Simulation summary

Task: estimate the r2SCAN result for C4N5Te3 (P-1).
Answer: average DOS within approximately ±0.4 eV of the Fermi level 0.191 states/eV per atom